Computed values

| formula | system | method | remark | result |
|---|---|---|---|---|
| a-SiO₂ terminated by OH at an areal density of 4.1 nm⁻² | band of the O-H stretch of hydrogen-bonded OH bonded to Si (the 3rd highest in wavenumber of 3 such; one mode per cell) at the reacting site after the step O-H* + SiMe3(NMe2) → O-SiMe2(NMe2)* + CH4, cell area 1.5 nm² | PBEsol | not checked against measurements; one small patch, and a learned potential made the glass; the product may have lower forms; rough, from few k-points | I_IR per cell (in-plane, x + y) 3300 km/mol |
| Si(001)-(2×1) surface terminated with hydrogen except at the reaction site | band of the rock of BH2 bonded to two Si (mixed with the twist of BH2 bonded to two Si; one mode per cell) at the reacting site after the step B2H6(g) → BH3* + BH3(g) (at the two atoms of one dimer (bare Si and bare Si)), cell area 2.4 nm² | PBEsol | not checked against measurements; the product may have lower forms | IR intensity per cell from the dynamic dipole normal to the surface 0.0 km/mol |
| (0001) surface of β-Si₃N₄ bearing 6.0 NH₂ and 6.0 NH per square nanometer | band of the rock of CH3 bonded to C (mixed with the C-C stretch of CH2 bonded to C and Si; C-C stretch of CH3 bonded to C; the lower in wavenumber of 2 such; one mode per cell) at the reacting site after the step N-H* + Si(nPr)Cl3 → N-Si(nPr)Cl2* + HCl, cell area 1.5 nm² | r2SCAN+rVV10 | not checked against measurements; the product may have lower forms | IR intensity per cell from the dynamic dipole normal to the surface 0.0 km/mol |